First-principles data

According to PBE, InAlSb2 (Cm) (+1% uniaxial strain along [001]) has a mean electron effective mass of 0.04 m_e.
According to BLYP+D3(BJ), B2NP (P-6m2) (pressurized to 2 GPa) has a mean electron effective mass of 0.12 m_e.
At the AM05 level, RbBe2BO3F2 (R32) (in the unit cell of KBe2BO3F2) shows a mean electron effective mass of 0.54 m_e.
According to LDA, PbGeO2 (P4mm) has a mean electron effective mass of 0.29 m_e.
At the PBE level, La2TiFeO6 (Amm2) (remark: doubtful) shows a mean electron effective mass of 5.51 m_e.
According to GLLB-SC, ordered Ca0.5Sr0.5TiO3 (P4mm) (biaxial ε_∥ = +3%, (001) plane) has a mean electron effective mass of 0.86 m_e.
According to r2SCAN, RbAgIn2Br8 (P-1) has a mean electron effective mass of 0.41 m_e.
According to r2SCAN, YGaAl2N4 (C2/m) (uniaxial strain ε = +1% along [100]) has a mean electron effective mass of 0.48 m_e.
At the PBE level, ordered Cd0.5Zn0.5PtF6 (P-1) ((001) biaxial strain, ε_∥ = -4.5%, ε_⊥ = 0) (remark: doubtful) shows a mean electron effective mass of 3.15 m_e.
According to PBEsol, TaVO5 (Cmcm) (remark: doubtful) has a mean electron effective mass of 0.53 m_e.
According to LDA, ordered MoS0.5Se1.5 (P3m1) (+1.5% [1-100]/[11-20] shear strain) (remark: doubtful) has a mean electron effective mass of 0.53 m_e.
At the LDA level, Ga2GeSiO7 (Cm) shows a mean electron effective mass of 0.32 m_e.
According to LDA, InScO3 (R32) has a mean electron effective mass of 0.35 m_e.
According to LAK, ordered KSn0.5Ge0.5Cl3 (Pm) (biaxial ε_∥ = +1.5%, (100) plane) has a mean electron effective mass of 2.60 m_e.
According to r2SCAN, KBiO2 (R-3m) has a mean electron effective mass of 0.37 m_e.
At the PBE level, MgTlH3 (Pm-3m) shows a mean electron effective mass of 0.25 m_e.
According to PBEsol, HfSnS4 (P-3m1) has a mean electron effective mass of 0.42 m_e.
According to rev-vdW-DF2, ordered Sn0.5Ge0.5S0.25Se0.75 (Pm) has a mean electron effective mass of 0.24 m_e.
According to LDA (VWN), LaGaO3 (lanthanum gallate) (Imma) has a mean electron effective mass of 0.41 m_e.
At the PBE+D3(BJ) level, CuSe2NbO7 (Cmcm) (remark: doubtful: the gap is so narrow that the bands may be inverted) shows a mean electron effective mass of 1.00 m_e.
According to PBE, Li2HfWO6 (R3) (-4.5% uniaxial strain along [0001]) (remark: doubtful) has a mean electron effective mass of 1.19 m_e.
At the PBE+D3(BJ) level, ordered In0.625Ga0.375Se0.625S0.375 (Pm) (biaxial ε_∥ = +2%, (001) plane) (remark: doubtful: the gap is so narrow that the bands may be inverted) shows a mean electron effective mass of 0.07 m_e.
According to PBE, InYAlN3 (P2_1) has a mean electron effective mass of 0.39 m_e.
At the RPBE level, ordered Sn1.5Ge1.5N4 (C2) (uniaxial strain ε = -0.5% along [100]) shows a mean electron effective mass of 0.13 m_e.